{"formula": "hydroxylated wurtzite ZnO(0001), with 5.6 bridging OH per nm²", "case": "surface Zn atom (bonded to 3 O, and to O of the adsorbate; 1.2 Å below the adsorbate-free surface's top heavy atom) beside the adsorbed product of the step O-SnCl3* + H2O → O-SnCl2(OH)* + HCl (earlier: SnCl4 binds at O-H and loses Cl as HCl), coverage 0.92 per nm²", "xc": "r²SCAN+rVV10", "remark": "the slab has an unscreened polarization field; the product may have lower forms", "smallest bond length d(Zn–O) [angstrom]": 1.97, "longest Zn–O bond [angstrom]": 2.01, "distance from surface Zn to the bonded O atom of the adsorbate [angstrom]": 2.01}
{"formula": "clean amorphous InGaZnO4 surface", "case": "surface Zn atom (bonded to 3 O, and to C of the adsorbate; 1.1 Å below the adsorbate-free surface's top heavy atom; one of 2 alike) beside adsorbed InCp (with a ligand detached from its metal), adsorption density 0.86 nm⁻²", "xc": "r²SCAN+rVV10", "remark": "one small patch, and a learned potential made the glass; partly dissociated, with a bond stretched by over 18%", "smallest bond length d(Zn–O) [angstrom]": 1.90, "longest Zn–O bond [angstrom]": 2.07, "distance from surface Zn to the bonded C atom of the adsorbate [angstrom]": 2.19}